DFT results

bixbyite In₂O₃ [Ia3̄, No. 206], magnesium-vacancy pair (MgIn–VO), charge +2, spin 1/2, on the In site with 6 O at a mean 2.19 Å, about C1 symmetry, nucleus: Mg with 5 O at 1.99 to 2.10 Å, part of the defect, 2.03 Å from the atom with the most spin; r2SCAN on HSE06 geometries (remark: the isotropic part lacks core polarization); ²⁵Mg Fermi contact term a_iso: 4.34 MHz; anisotropic ²⁵Mg hyperfine coupling constant b (A∥ = a + 2b): -0.13 MHz
gaseous RhO, name: rhodium monoxide; B2GP-PLYP-D3(BJ)//ωB97X-D3(BJ) (remark: not checked against measurements); IE_v: 8.89 eV; IE_ad: 8.68 eV; EA (vertical): 1.44 eV; adiabatic electron affinity: 1.45 eV; vertical detachment energy of the anion: 1.45 eV
β-Si₃N₄(0001) surface with 6.0 NH₂/nm² and 6.0 NH/nm², reaction N-SiH2(NHtBu)* + NH3 → N-SiH2(NH2)* + tBuNH2 (co-reactant's ligand exchange; following N-H* + SiH2(NHtBu)2 → N-SiH2(NHtBu)* + tBuNH2; the grafted Si is bonded to one NH of the surface), slab model with a 1.50 nm² lateral cell; HSE06-D3(BJ)//r2SCAN+rVV10 (remark: r2SCAN+rVV10 missed its lab check on barriers); surface reaction barrier from the adsorbed reactant, E_act: 1.46 eV; apparent activation energy (TS relative to the separated reactants): 1.07 eV; energy barrier of the reverse surface reaction, from adsorbed products: 1.54 eV; energetic span of the reaction path, desorption included (largest rise from any state to a later one): 1.46 eV
MoOF adsorbed on Mo(110); optB88-vdW//rev-vdW-DF2 (remark: the same calculation in rev-vdW-DF2 missed its lab check); adsorption energy, with more negative values meaning stronger binding: -5.54 eV; E_form using solid Mo and HF, H₂O and H₂ gases as references: -2.29 eV